{"formula": "surface step HCOOH* + Br* → HCOO* + HBr* on the (110) face of tungsten", "xc": "harmonic transition-state theory on rev-vdW-DF2", "remark": "this method missed its lab check on barriers", "common logarithm of the rate constant of the forward reaction in s⁻¹ per site, at 200 °C and unit coverages": -0.6, "common logarithm of the rate constant of the forward reaction in s⁻¹ per site, at 300 °C and unit coverages": 1.9, "common logarithm of the rate constant of the forward reaction in s⁻¹ per site, at 400 °C and unit coverages": 3.7, "log10(k_rev/s⁻¹) at 300 °C, per site at unit coverages": 12.1}
{"formula": "Ga dangling bond with three N back-bonds and added CH₃ near the Si₃N₄ interface on the polar faces of GaN", "case": "d = 0.6 Å into GaN, interface 1: Ga-polar GaN(0001)/Si₃N₄", "xc": "HSE06 hybrid DFT", "remark": "one site in one model; its depth differs with its charge", "net spin polarization N↑ − N↓ in charge state +1 [μ_B]": 1, "maximum on-site spin moment from Hirshfeld partitioning, on N, charge state +1 [μ_B]": 0.55}
{"formula": "bulk InSb (F-43m) in which 3.12% of the antimony sites are occupied by tellurium (impurity density 4.5×10²⁰ cm⁻³)", "case": "periodically arranged neutral impurities, cell dimensions from r2SCAN+rVV10 for the undoped crystal, no spin-orbit interaction", "xc": "LAK on r2SCAN geometries", "remark": "not checked against measurements; the sampled k-points may miss some valleys", "Fermi level position above the CBM [eV]": 0.867}
{"formula": "baddeleyite-type hafnium oxide", "case": "complex of an Y atom occupying a Hf lattice site and a C atom occupying an O lattice site, S = 1/2 center of charge 0 and roughly C1 symmetry, on the O site coordinated by 3 Hf at 2.08 Å on average", "xc": "PBEsol on HSE06 geometries", "total carbon spin population [electrons]": 0.66, "total hafnium spin population [electrons]": 0.09, "total oxygen spin population [electrons]": 0.24, "total yttrium spin population [electrons]": 0.00}